Crystal  Case  Functional  Remark  Result
NH2/H-terminated AlN(10-10) (one NH2 on each surface Al, one H on each surface N)  band of the antisymmetric C-H stretch of CH3 bonded to Si (6 modes per cell) at the reacting site after the step N-H* + SiMe3(NMe2) → N-SiMe3* + HNMe2, cell area 0.9 nm²  PBEsol  the product may have lower forms  harmonic vibrational frequency (intensity-weighted average) 3028 cm-1
cleavage of hydrogen from surface-bound CNH, with CN and H both staying adsorbed, on NiSi2(111) terminated by silicon  -  rev-vdW-DF2  this method missed its lab check  E_TS − E_IS, with the adsorbed reactant as initial state 0.64 eV
amorphous indium gallium zinc oxide with an atomic ratio of In:Ga:Zn = 2:2:1  In atom (bonded to 5 O; 3.07 Å from the defect) at interstitial H (charge +1; as a hydroxyl; nearest metals In at 2.4 Å, In at 2.6 Å, Ga at 2.7 Å, In at 3.1 Å and In at 3.3 Å)  r2SCAN  not checked against measurements; a learned potential made the glass; includes a lasting rearrangement of the glass; without the cell's charged background, about 0.2 eV higher per unit of positive charge; with the core hole its sign may differ  ΔE_B(In 1s, initial state) with respect to the pristine-film In average -0.03 eV; change in the atom's initial-state In 1s binding energy on introducing the defect -0.06 eV
non-crystalline HfO2 with 6.7 surface OH groups per square nanometer  reaction Hf(NMe2)4 → HfC8H24N4(H)* (in which the surface's O-H bond parts, with what it took from the surface in brackets; Hf(NMe2)4 = tetrakis(dimethylamido)hafnium) at a full inhibitor layer of trimethoxy(phenyl)silane (bound by SiPh(OMe)3 + H* → SiC8H11O2* + CH4O; 2.5 per nm²), less one molecule per cell,, 1.19 nm² supercell  r²SCAN+rVV10  not checked against measurements; one patch of a glass that a learned potential made; the reference layer relaxed to a lower form  ΔE_TS (vs. separated reactants) -0.56 eV; energy barrier with respect to the adsorbed state 0.42 eV; increase in TS energy caused by the inhibitor, relative to the uninhibited surface, each at its best site 1.90 eV
the gas-phase ligand exchange MoH2Cp2 + Al(CH3)3 → MoH(CH3)Cp2 + AlH(CH3)2  -  ωB97X-D3(BJ)  -  entropy change of the reaction at 298 K and 1 bar -2.2 J/(mol K); ΔZPE_rxn 2.2 kJ mol⁻¹
transfer of one hydrogen atom from N2H4* to the surface, leaving NH2NH*, on Mo(110) initially covered with 1.7 Cp rings/nm²  surface cell area 1.75 nm²  harmonic transition-state theory on RPBE//rev-vdW-DF2  any barrier to entering the layer is left out  log10 of the reactive sticking coefficient at 300 °C, neglecting site blocking by the layer -4.1
amorphous indium gallium zinc oxide (In:Ga:Zn = 1:2:1 in atomic ratio) with interstitial hydrogen  mean over 3 sites with 1 In around the site, Fermi level at the conduction band minimum, against ½H2  HSE06  a learned potential made the glass; not checked against measurements  formation energy E_form at net charge -1, using only hydride-type structures at net charge -1 0.76 eV
nitrogen-doped t-Hf0.5Zr0.5O2 (P42/nmc), anion-site dopant fraction 6.25%, compensating oxygen-vacancy fraction 3.12% of O sites  σ = 0, single SQS configuration, Hf16Zr16O58N4  PBEsol  not checked against measurements  smallest pseudocubic lattice constant 5.072 Å; intermediate pseudo-cubic cell parameter 5.072 Å; long-axis lattice parameter of the pseudocubic cell 5.131 Å